According to HISS+SOC, Ba2TcH7 (space group #8) has an effective mass of electrons of 0.83 m_0.